Computed values

BaSrWMoO8 (I-4) was studied in DFT-PBEsol, where its elastic stiffness c33 equals 91.12 GPa, its elastic stiffness c44 equals 29.08 GPa, its Γ-point frequency of the computational cell's topmost phonon branch equals 921.6 1/cm, its enthalpy of mixing ΔH_mix from the I4̄ end members Ba₂WMoO₈ and Sr₂WMoO₈ equals 9.069 meV atom⁻¹, its Voigt-Reuss-Hill Poisson ratio ν_VRH equals 0.312 and its polycrystalline P-wave velocity equals 4.289 km s⁻¹.

Within DFT-PBEsol, MoPd2Au2 (P-3m1) is found to have an elastic stiffness c33 of 276.7 GPa, an elastic stiffness c44 of 34.28 GPa, a Voigt-Reuss-Hill Poisson ratio ν_VRH of 0.407, a polycrystalline P-wave velocity of 4.079 km s⁻¹, a transverse elastic wave velocity in the polycrystal of 1.615 km s⁻¹ and an elastic-constant Debye temperature TD of 217.7 K.